First-principles data

Within PBEsol on r2SCAN geometries, Ca impurity in orthorhombic titanium silicide TiSi2 [#63] (chemical-potential range limited by precipitation of the pure elements or by vacancies forming spontaneously, without other compounds as competing phases) (remark: the same calculation in r2SCAN missed its lab check) is found to have an equilibrium activation energy for diffusion by the Si vacancy mechanism, relative to its most stable site (Ti-rich limit) of 0.55 eV and a Si-rich equilibrium activation enthalpy of diffusion via V_Si, with its most stable site as the zero of energy of 3.89 eV.

Dissolved Rh in TiSi [Pnma] (rich limits set by the pure elements or spontaneous vacancies, ignoring other compounds) was studied in RPBE on r2SCAN geometries (remark: the same calculation in r2SCAN missed its lab check; this route is in doubt), where its equilibrium activation energy for diffusion by the Si vacancy mechanism, relative to its most stable site (Ti-rich limit) equals 2.90 eV and its Si-rich equilibrium activation enthalpy of diffusion via V_Si, with its most stable site as the zero of energy equals 5.46 eV.